Q: What does hybrid DFT (HSE06) give for O15 Sr4 Ta4 in #8?
A: The computed least direct gap is 4.23 eV.

Q: What does r2SCANh give for La8 O32 Pd1 Ta6 Te1 in #1?
A: The computed band gap is 2.31 eV.

Q: What does r2SCAN+U give for Cr2 Ge1 O13 Sb4 in #2?
A: The net magnetic moment is 0.00 μB/atom.

Task: estimate the DFT (r2SCAN) result for Hf3Hg2B4 in P-3m1.
Answer: shear modulus 78 GPa and Young's modulus 201 GPa